{"compound": "B₂NAs", "space_group": "R3m, #160", "method": "MACE-MPA-0 (machine-learned potential)", "remark": "without LO-TO splitting", "highest phonon wavenumber at q = 0 (without LO–TO splitting) [cm^-1]": 914}
{"compound": "Ge₃C", "space_group": "P3m1, #156", "system": "at the lattice parameters of Si₃C", "method": "vdW-DF-C09", "density of states N(E) averaged over approximately E_F ± 0.2 eV [states/eV per atom]": 0.214, "avg. Fermi velocity v_F [10⁵ m/s]": 5.895}
{"compound": "Co₆MoW", "space_group": "P6̄m2, #187", "method": "PBEsol", "density of states N(E) averaged over approximately E_F ± 0.2 eV [states/eV per atom]": 0.901, "electron spin polarization in an energy window around E_F [%]": -1.59, "largest on-site spin moment [μ_B]": 0.246}
{"compound": "Ta3CN2", "space_group": "Amm2", "system": "+1% biaxial strain in the (010) plane", "method": "PET-OMAD-S (machine-learned potential)", "strain-induced change in total energy [meV atom⁻¹]": 3.866, "mean biaxial stress (tension positive) [GPa]": 5.405}
{"compound": "ZnCdMg₂O₄", "space_group": "Pm, #6", "method": "HSE06@PBE", "theoretical E_g (direct) [eV]": 2.674}
{"compound": "HfTi2VO8", "space_group": "Cm", "system": "-1.5% biaxial strain in the (001) plane", "method": "SevenNet-0+D3(BJ) (machine-learned potential)", "volume [Å3/atom]": 12.4}
{"compound": "Cd2SSe", "space_group": "P3m1", "system": "at 1 GPa", "method": "PBE", "theoretical energy gap [eV]": 0.82}
{"compound": "Lu4PtCd", "space_group": "F-43m", "method": "r2SCAN", "theoretical energy gap [eV]": 0.00}
{"compound": "Ag7CuNi4Sn4", "space_group": "Pm", "system": "+1% biaxial strain in the (010) plane", "method": "PBE", "longest Ag–X distance (X = first-shell neighbor) [angstrom]": 3.224, "strain along the (010) plane normal [%]": -1.040}
{"compound": "Pb₂CGe", "space_group": "P4̄m2, #115", "method": "r2SCAN", "lowest optical-branch frequency at the BZ center (negative for an imaginary mode) [cm^-1]": 48.05}
{"compound": "aluminum nitride (AlN)", "space_group": "Fm3̄m, #225", "system": "-1% [111] uniaxial strain", "method": "PBE+D3", "lowest optical-branch frequency at the BZ center (negative for an imaginary mode) [cm^-1]": 473.2}
{"compound": "TiMoCo", "space_group": "Ima2", "system": "+1.2% biaxial strain in the (100) plane", "method": "RPBE", "density of states N(E) averaged over approximately E_F ± 0.2 eV [states/eV per atom]": 1.061}